Calculated properties

* Ba2RuH6 [Fm-3m], neutral V_Ba center, 36-atom cell, chemical potentials of the pure elements: r²SCAN formation energy 5.98 eV
* InGa4NAs4 [Cm], neutral Ga-on-As antisite (site 2 of 4), 30-atom cell, from the pure elements: HSE (remark: doubtful: it includes the strain energy of another functional's geometry) formation energy 1.66 eV
* PtPbAsO6 [P312], neutral H interstitial, 27-atom cell, from the pure elements: r²SCAN formation energy -1.24 eV
* Ba3Sc2O7 [I4/mmm], neutral Li_i center, 60-atom cell, chemical potentials of the pure elements: r²SCAN+SOC (remark: doubtful: a missing or small moment may come from starting with too little spin, or none) formation energy -2.43 eV
* Y2NiZn7 [P-4m2], neutral V_Zn center (site 5 of 5), 30-atom cell, chemical potentials of the pure elements: optB86b-vdW (remark: doubtful: it includes the strain energy of another functional's geometry) formation energy 0.68 eV
* TaMo3 [P4/mmm], neutral V_Mo center (next to 4 Mo and 4 Ta), 32-atom simulation cell, Ta-rich chemical potentials: r²SCAN formation energy 3.62 eV
* TiIrGe [Pnma], neutral Ti vacancy, 24-atom cell, from the pure elements: HSE (remark: doubtful: it includes the strain energy of another functional's geometry) formation energy 2.46 eV
* MgZr2Pt2 [P4/mbm], neutral Mg vacancy, 30-atom cell, from the pure elements: PET-OMAD-S (machine-learned potential) formation energy 2.13 eV
* Si [Ia-3], neutral O interstitial, 32-atom cell, from the pure elements: WC (remark: doubtful: it includes the strain energy of another functional's geometry) formation energy -2.88 eV
* Ba2Sr7 [P-31m], neutral Ba-on-Sr antisite (next to 2 Ba and 10 Sr), 27-atom cell, Sr-rich: HSE (remark: doubtful: it includes the strain energy of another functional's geometry) formation energy -0.08 eV
* ordered Ga0.5Al0.5As [P3m1], neutral V_Al center (site 2 of 3), 36-atom cell, chemical potentials of the pure elements: GGA-PBEsol (remark: doubtful) formation energy 3.70 eV
* TiP2S6 [R3], neutral Li_i center, 36-atom cell, chemical potentials of the pure elements: r²SCAN+D3(BJ)-ATM formation energy -2.32 eV
* ordered Hg0.375Zn0.625S0.625Se0.375 [P3m1], neutral V_Se center (next to 4 Zn), 48-atom cell, chemical potentials of the pure elements: r²SCAN+D4 formation energy 3.98 eV
* Ti3Ni4Ge2Si2 [C2/m], neutral V_Si center, 33-atom cell, chemical potentials of the pure elements: optB88-vdW (remark: doubtful: it includes the strain energy of another functional's geometry) formation energy 2.74 eV
* Ti2V5W5 [P3m1], neutral W_Ti center (14-fold site), 36-atom cell, chemical potentials of the pure elements: DFT-LDA (remark: doubtful: it includes the strain energy of another functional's geometry) formation energy -0.18 eV
* Y3Pt12Ga [P4/mmm], neutral H_i center, 32-atom cell, chemical potentials of the pure elements: optPBE-vdW (remark: doubtful: it includes the strain energy of another functional's geometry) formation energy 0.29 eV
* LaYBC2 [I4mm], neutral B_C center (site 2 of 2), 25-atom cell, chemical potentials of the pure elements: optB88-vdW (remark: doubtful: it includes the strain energy of another functional's geometry) formation energy 0.39 eV
* Y3Ag2Al [P-3m1], neutral V_Ag center, 36-atom cell, chemical potentials of the pure elements: r²SCAN formation energy 1.23 eV
* Sr3Cu4As4 [P-3m1], neutral Sr vacancy (site 2 of 2), 33-atom cell, from the pure elements: SOGGA (remark: doubtful: it includes the strain energy of another functional's geometry) formation energy 3.95 eV
* Ga3Al4P6As [R3m], neutral Al vacancy (site 4 of 4), 42-atom cell, from the pure elements: optPBE-vdW (remark: doubtful: it includes the strain energy of another functional's geometry) formation energy 5.03 eV
* BiIn2SbTe6 [Cm], neutral Cu_i center, 30-atom cell, chemical potentials of the pure elements: PBEsol+D3(BJ) (remark: doubtful: it includes the strain energy of another functional's geometry) formation energy 0.27 eV
* MgY3Zn4 [R-3m], neutral Y_Zn center (14-fold site), 32-atom cell, chemical potentials of the pure elements: r²SCAN formation energy 1.91 eV
* In12GaSn3 [P4/mmm], neutral Sn_In center (site 5 of 5), 32-atom cell, chemical potentials of the pure elements: PET-MAD-S 1.6 (machine-learned potential) formation energy 0.22 eV
* ordered Cd0.75Zn0.25Se [Pm], neutral V_Cd center (site 3 of 3), 32-atom cell, chemical potentials of the pure elements: r²SCAN formation energy 3.77 eV